First-principles data

1. zircon (ZrSiO4), interstitial Au (Au(i)): HSE06 (remark: the guest may have taken a host atom's site) distance from the Au atom to its nearest neighbour, Si (charge -1) 2.29 Å
2. Ga-Zn-O in the amorphous phase (Ga:Zn at. ratio 1:5), O atom (bonded to 1 Ga and 3 Zn; 3.21 Å from the defect) at an O vacancy with one H 2.6 Å away (charge -1; as H on metal; the missing O was bonded to 1 Ga and 2 Zn; the metals nearest to the vacant site are Zn at 1.4 Å, Zn at 1.5 Å, Zn at 1.8 Å, Ga at 2.5 Å and Zn at 2.9 Å): r2SCAN (remark: not checked against measurements; a learned potential made the glass; it may ionize in a larger cell; metals trap two of the electrons, and in HSE06 such forms are almost never as stable as charge +1; without the cell's charged background, about 0.2 eV higher per unit of positive charge; with the core hole its sign may differ) initial-state O 1s binding-energy shift (relative to its element's mean in the defect-free film) -0.49 eV, initial-state O 1s binding-energy shift (relative to the same atom without the defect) -0.04 eV
3. In-Ga-O in the amorphous phase (In:Ga at. ratio 1:2), O atom (bonded to 2 In and 2 Ga at 1.96 to 2.42 Å), quenched, defect-free, sample ID 8: HSE06 on r²SCAN geometries (remark: such values missed their lab check; a learned potential made the glass) quadrupole coupling C_Q of ¹⁷O 3.11 MHz
4. gaseous In(EtCp)Me, name: (ethylcyclopentadienyl)(methyl)indium: G0W0@ωB97X-D3(BJ)//ωB97X-D3(BJ) (remark: not checked against measurements) binding energy of occupied level 7 (counted from the highest, with levels of like energy grouped) 12.0 eV, binding energy of occupied level 8 (counted from the highest, with levels of like energy grouped) 12.7 eV, binding energy of occupied level 9 (counted from the highest, with levels of like energy grouped) 13.1 eV, binding energy of occupied level 10 (counted from the highest, with levels of like energy grouped) 13.2 eV, binding energy of occupied level 11 (counted from the highest, with levels of like energy grouped) 13.8 eV, binding energy of occupied level 12 (counted from the highest, with levels of like energy grouped) 14.5 eV
5. monoclinic hafnia (space group P21/c), Zr on the Hf site complexed with Y on the Hf site (ZrHf–YHf), charge 0, spin 1/2, about C1 symmetry, nucleus: Hf with 7 O at 2.05 to 2.18 Å, 2.16 Å from the atom with the most spin: HSE06 (remark: the isotropic part lacks core polarization) principal ¹⁷⁷Hf hyperfine value (smallest in size) -16.0 MHz, principal ¹⁷⁷Hf hyperfine value (middle in size) -17.3 MHz, principal ¹⁷⁷Hf hyperfine value (largest in size) -18.7 MHz
6. B–N bond cleavage in B(NH2)2–NHB(NH2)2 (cluster model of BN) by aqueous acid hydrolysis with H3O⁺, extra explicit waters: 3, etchant: 1 M, mechanism: associative: ωB97M-V/C-PCM//B3LYP-D4 (remark: this method missed its lab check; probably overstates the barrier, as another protonated group would leave first) Gibbs energy barrier at 25 °C (largest rise from the reactants or any minimum reached first) 55.4 kJ/mol, log10 of the Eyring rate per bond in s⁻¹ (25 °C, 1 mol/L of etchant) 3.1
7. C-type lanthana, interstitial Pd (Pd(i)): G0W0@r²SCAN + r²SCAN relaxation energies (remark: a lower state may be missing; the guest may have taken a host atom's site; less sure for a partly filled d or f shell; r2SCAN misplaces the host's 4f levels; the host's gap may be too narrow; not converged with the cell's size; not checked against measurements) transition level above valence band (0/-2) 4.41 eV
8. the reaction WCl6(g) + 2 (CH3)2NNH2(g) → W(s) + 2 CH3NCH2(g) + N2(g) + 6 HCl(g): ωB97M(2) with measured sublimation enthalpies (remark: the same calculation in ωB97M-V missed its lab check) reaction enthalpy at 298 K 0.39 eV
9. clean (101) face of TiO2 in the anatase structure, C atom (in CH3; bonded to 3 H, and to Ti of the surface; one of 2 alike) of the adsorbed product of the step AlMe2* → AlMe* + Me* (earlier: AlMe3 monomer dissociates at its bond to Me), surface concentration Γ = 0.86 nm⁻²: r²SCAN ΔSCF on r²SCAN+rVV10 geometries (remark: not checked against measurements; the product may have lower forms) core-level C 1s binding-energy shift (relative to C bonded to 3 H and Al in gaseous AlMe3) -1.52 eV, initial-state part of the C 1s shift (relative to C bonded to 3 H and Al in gaseous AlMe3) 0.36 eV, final-state (screening) part of the C 1s shift (relative to C bonded to 3 H and Al in gaseous AlMe3) -1.88 eV
10. clean Cu(100), reaction H2O → OH* + H* (dissociative adsorption), cell cross-section 1.01 nm² parallel to the surface: RPBE//r²SCAN+rVV10 (remark: not checked against measurements) adsorption energy before reaction (negative if bound) 0.00 eV, reaction energy (from the separated reactants to the product) 0.23 eV, reaction energy (from the separated reactants to the product, at the best site found) 0.23 eV
11. α-cristobalite SiO2 (101) slab, NH2 coverage 4.9 nm⁻², etch step (*O)SiF3 + HCl(g) → *OH + SiClF3(g) (HCl breaking the last Si-O back bond; once the site has reacted with 2 HF), computational cell spanning 1.63 nm² in the surface plane: HSE06-D3(BJ)//r²SCAN+rVV10 with a ωB97M-V cluster correction (remark: r2SCAN+rVV10 missed its lab check on barriers; a higher saddle may lie on the way; a proton is already shared or passed in the adsorbed state; the surface is metastable, as it has a lower form) activation barrier (from the adsorbed state) 1.85 eV
12. RuAl (space group Pm-3m), randomly placed Zr atoms on Al sites, 2.8 per 100 lattice sites, or 6% of the Al sites, atoms at rest, averaged over directions: r²SCAN + Kubo-Greenwood on PBEsol geometries residual resistivity 12.4 μΩ cm, residual resistivity per defect concentration 4.4 μΩ cm per % of sites